Simulation summary

With PBE0-D3(BJ)//ωB97X-D3(BJ), we obtain for HfCl4 + SiCl3 → HfCl3 + SiCl4 (abstraction, gas phase) (remark: the same calculation in ωB97M-V missed its lab check on transition metals' reaction enthalpies; strong spin-orbit coupling is left out) a reaction enthalpy at 298 K of 48.0 kJ/mol.